{"formula": "Si dangling bond backed by Si_2O, with added CH3, in the interface region of HfO2 on a Si(001) substrate", "case": "0.5 Å beneath the top (001) surface of Si in contact with HfO2, interface 1", "xc": "r2SCAN", "remark": "one site in one model; this method missed its lab check", "C-H bond length (charge state 0) [Å]": 1.090, "harmonic C-H stretch wavenumber (charge state 0) [cm-1]": 3089, "anharmonic C-H stretch wavenumber (charge state 0) [cm-1]": 2971, "harmonic C-D stretch wavenumber (charge state 0) [cm-1]": 2268, "anharmonic C-D stretch wavenumber (charge state 0) [cm-1]": 2204}